Crystal  Space group  System  Theory  Remark  Result
regular Ge-O bond near the interface of GeO2 on Ge(001)  -  1.4 Å into the amorphous GeO2 from interface 1, total charge 0, reaction: among the atoms of Ge-O + H2O, a step that breaks Ge-O and O-H and forms Ge-O and O-H  r2SCAN meta-GGA  one path at one site in one model; a more direct path may be much lower; more than one step, with one saddle converged; not checked against measurements  transition-state energy relative to the isolated neutral site and gas-phase H2O 0.40 eV
Sn substituting for Ti at the (131) twin boundary in C54 TiSi2  -  1.37 solute atoms per nm², with a the shortest axis and c the longest  r2SCAN meta-GGA  -  shortest Sn–Si interatomic distance 2.65 Å; shortest Sn–Ti interatomic distance 2.98 Å; net atomic charge of the Sn solute from Bader analysis 0.15 e; dilation normal to the GB plane relative to the clean GB 0.16 Å
W_6 on clean GaN(10-10)  -  most favorable adsorption geometry found, cluster unreacted with the surface  r2SCAN+rVV10  this method missed its lab check; the intact adatom is only metastable; a larger cell may hold a lower, longer shape; the flat form isn't level  energy released per atom when isolated adatoms aggregate into the cluster (positive if exothermic) 1.64 eV
anatase TiO2:Zr (I41/amd) with Zr_Ti on 3.12% of Ti sites, 9.1×10²⁰ cm⁻³  -  neutral dopants on a regular lattice, r2SCAN cell of the dopant-free crystal, SOC off  LAK on r2SCAN geometries  not checked against measurements  root-mean-square matrix element for electron scattering by dopants, multiplied by the cell volume, at wavevector transfer 0.66 Å⁻¹ and 0.12 eV from the band edge 36 eV Å³
β-gallium(III) oxide  -  Al_Ga–In_Ga center, Ga site (6 × O, 1.94–2.07 Å), q = 0  r2SCAN meta-GGA  -  net atomic charge from Bader analysis for one Ga atom 4.6 Å from the center of the defect 2.00 e
Ni at the Σ3 (112)[1-10] symmetric tilt grain boundary in fcc Rh  -  substituting for Rh, 5.65 solute atoms per nm²  PBEsol + Landauer transport  the same calculation in r2SCAN missed its lab check on pure metals' clean boundaries; the functionals differ widely on the added resistance; what a magnetic solute adds depends strongly on the functional; the functionals differ on the solute's moment; may not be converged; its magnetic state is unsure  RA_↑ 0.740 fΩ m²; spin-down specific resistance 0.740 fΩ m²
adsorbate-free Mo(110)  -  C atom (bonded to 3 C and Ru) of intact adsorbed Ru(EtCp)2, adsorption density 0.89 nm⁻²  r2SCAN ΔSCF on r2SCAN+rVV10 geometries  its lab check passed, but had no case like this; partly dissociated, with a bond stretched by over 18%  EB(C 1s) (EF = 0, calibrated to one experimental line) 284.85 eV
gaseous SiF2(OH)  -  name: difluoro(hydroxo)silicon  binary-encounter-Bethe (BEB) theory on G0W0 levels//ωB97X-D3(BJ)  not checked against measurements  electron-impact total ionization cross section (TICS) at 10 eV 0.00250 Å²; electron-impact total ionization cross section (TICS) at 12 eV 0.128 Å²; electron-impact total ionization cross section (TICS) at 15 eV 0.365 Å²; electron-impact total ionization cross section (TICS) at 20 eV 1.37 Å²; electron-impact total ionization cross section (TICS) at 30 eV 3.47 Å²; electron-impact total ionization cross section (TICS) at 50 eV 5.61 Å²
polar Pca2₁ ZrO2 containing Zn on 3.12% of cation sites together with compensating O-site vacancies on 1.56% of O sites  -  film orientation (111), biaxial strain 0%, one Zr31ZnO63 SQS, switching path: uniform, via tetragonal  r2SCAN meta-GGA  the same calculation in r2SCAN+rVV10 missed its lab check; real films switch at far lower fields  homogeneous-switching coercive field from the path's steepest slope, forward 8.0 MV/cm; homogeneous-switching coercive field from the path's steepest slope, backward 6.6 MV/cm
trigonal Pd2Al3  P-3m1  Ni2Al3-type (D5₁₃), relaxed shear on (11-20) along [0001]  r2SCAN meta-GGA  the indices depend on the axes' setting, which may be turned 180° about c from the usual one  strain normal to the shear plane at 1.4% shear strain 0.0 %; strain normal to the shear plane at 3.5% shear strain 0.1 %; strain normal to the shear plane at 7% shear strain 0.3 %; strain normal to the shear plane at 10.5% shear strain 0.6 %; strain normal to the shear plane at 14% shear strain 1.0 %; strain normal to the shear plane at 17.5% shear strain 1.2 %
Cl-adsorbed diamond(100) (θ = 15.8 Cl/nm², clean starting surface: 2×1, symmetric dimers)  -  reaction 1/2 Cl2(g) → Cl(surface), in-plane supercell area: 1.01 nm2  r2SCAN+rVV10  this method missed its lab check on metals; a rebuilt layer, which a real surface needn't reach; r2SCAN+rVV10's magnetism here may be an artefact  coverage-averaged reaction energy, 0 → this coverage -1.07 eV; mean energy of reaction for raising the coverage from 11.9 per nm² to this value 0.16 eV
bare hexagonal La2O3(0001)  -  ordered monolayer of the amine C4H11N (R-NH2 → RNH2*, R = butyl), 3.74 molecules per nm², 2 per cell  rev-vdW-DF2  this kind of calculation missed its lab check; such tilts were far too large  avg. tail tilt vs. surface normal 71 °